First-principles data

Ta₄AlC₃ MAX phase by r2SCAN meta-GGA => surface energy γ of the lowest-energy face in its most stable termination at the carbon-rich limit 2.17 J/m², work function Φ for the most stable facet and termination at the C-rich limit 3.79 eV
Ba₁₆PbMn₇I₄₈ (P1̄, #2) by r2SCAN+U+rVV10 => G-modulus 9 GPa, Young modulus 24 GPa
LiSrBS₃ (Pnma, #62) by r2SCAN+rVV10 => formation energy from the elements -1.46 eV per atom
CuSi(001) surface (Immm, #71) by BEEF-vdW, on RPBE's structures => BEEF-vdW hydrogen adsorption energy E_ads 0.43 eV, BEEF-vdW sulfur adsorption energy E_ads -0.49 eV, hydrogen adsorption energy minus sulfur adsorption energy with the BEEF-vdW functional 0.92 eV